DFT results

Formula; Space group; Case; Functional; Remark; Result
A15 niobium stannide; -; ε_[001] = +1.6%, uniaxial; PBEsol; -; "density of states within about 0.2 eV of the Fermi level 1.294 states/eV per atom; energy relative to the unstrained cell -0.581 meV/atom; uniaxial stress, positive in tension 1.696 GPa"
indium copper aluminum oxide InCuAl₂O₄; P6̄m2; ε_[112̄0] = -1.5%, uniaxial; PBEsol; -; mean transverse strain 0.271 %
MgHfYAg intermetallic; P4mm; -; PET-MAD-S 1.6 (machine-learned potential); -; formation energy 0.0 eV/atom
strontium iron oxide Sr₂Fe₃O₅; Cmmm; moments aligned ferromagnetically; r2SCAN; -; magnetic moment 1.1 μB/atom
TiCu₂Al₅ intermetallic; I4/mmm; -; HSE06; -; calculated band gap 0.0 eV
As2S2Se; R3m; +1% biaxial strain in the (0001) plane, other dimensions held; HLE17; -; hole mass (harmonic mean over directions) 0.664 m_e
platinum silicide Pt₂Si₃; P4̄c2; -; PET-OMat-S (machine-learned potential); -; formation energy -0.2 eV/atom
Pd₅Cu₃ intermetallic; P4/mmm; -; PBEsol; -; "density of states within about 0.2 eV of the Fermi level 1.122 states/eV per atom; shear modulus (Hill average) 58.30 GPa; Young's modulus (Hill average) 158.8 GPa; elastic constant C11 279.9 GPa; elastic constant C12 123.4 GPa; elastic constant C13 175.7 GPa"
barium strontium silver arsenide BaSrAgAs; F4̄3m; -; HSE06; -; "density 5.525 g/cm³; mean distance to the nearest neighbour 3.414 Å; lattice constant a 7.885 Å; mean distance from the As site to its 8 nearest neighbours 3.414 Å"
LiH3O2; C2/m; -; LDA; doubtful; hole mass (harmonic mean over directions) 2.683 m_e
Pb3Ge3S2Se4; P-3m1; -; PET-OMat-S (machine-learned potential); -; formation energy -0.4 eV/atom
S₂Se₄Ti₂W; P3m1; constrained to the Nb₂WS₂Se₄ lattice; SOGGA11; -; calculated band gap 0.0 eV